{"compound": "ordered ZnSe0.6Te0.4", "space_group": "R3m, rhombohedral", "method": "hybrid DFT (HSE06)", "lattice constant a [Å]": 4.162, "lattice constant c [Å]": 50.90, "density [g/cm³]": 5.343, "mean distance to the nearest neighbour [Å]": 2.514, "shortest distance between two atoms [Å]": 2.462}
{"compound": "CrSeI", "space_group": "Pmmn", "system": "sheet, 1 layer", "method": "hybrid DFT (HSE06)", "ionization energy [eV]": 6.08}